crystal	space group	system	functional	remark	result
HgSSeZn	R3m	(11-20) slab, d_slab = 4.1 Å	PW91	-	calculated E_g^dir 1.901 eV
rutile germanium dioxide	P42/mnm	(001) slab, d_slab = 5.8 Å	r2SCAN	doubtful: it includes the strain energy of another functional's geometry	γ_surf 1.5 J m-2